Computed values

## trigonal Al3PAsSb (space group P3m1), Al_Sb^0 defect, 24-atom supercell, referenced to the pure elements
TPSS results
remark: doubtful: it includes the strain energy of another functional's geometry
formation energy: 1.77 eV

## HfZrSe4 (space group P-3m1), neutral Zr vacancy, 24-atom cell, from the pure elements
DFT-PBE results
remark: doubtful: it includes the strain energy of another functional's geometry
formation energy: 7.02 eV

## trigonal ordered Mg0.25Cd0.25Zn0.5O (space group P3m1)
revPBE results
calculated largest Eg near the Fermi energy: 0.610 eV
calculated electronic gap between occupied and empty levels: 0.610 eV

## monoclinic ordered Cd0.2Zn0.8S0.8Te0.1Se0.1 (space group Pm)
GLLB-SC results
calculated Eg: 1.42 eV

## cadmium telluride, film with its surfaces parallel to the (110) planes, thickness ~9 Å, S replacing the outermost Te atoms
HSE06@PBE results
calculated smallest direct gap: 1.692 eV

## CaPdPb (space group P-62m)
DFT-PBEsol results
density of states within about 0.4 eV of the Fermi energy: 0.441 states/eV per atom

## AlMoB MAB phase, v_B^0 defect, 30-atom supercell, referenced to the pure elements
PET-OMAD-S (machine-learned potential) results
formation energy: 1.36 eV

## tetragonal ZrHfCN (space group P4/mmm), (110) surface plane, thickness t = 6.9 Å
DFT-PBE results
mean nearest-neighbour distance: 2.249 Å
slab thickness between the outermost nuclei: 4.788 Å
minimum interatomic distance: 2.176 Å

## tetragonal Zr3HfCN3 (space group I4mm)
DFT-PBEsol results
density of states within about 0.4 eV of the Fermi energy: 0.273 states/eV per atom

## MoVS2Te2 (space group P3m1)
PBE+D3(BJ) results
density of states within about 0.4 eV of the Fermi energy: 0.344 states/eV per atom
spin polarization near the Fermi level: -25.09 %
highest spin moment of any atom: 0.601 μB

## CsRbS3 (space group Cmc21)
HSE06@PBE results
calculated Eg: 2.45 eV

## Y3ScCu4 (space group Im-3m)
PET-OMAD-S (machine-learned potential) results
V/N: 19.2 Å³/atom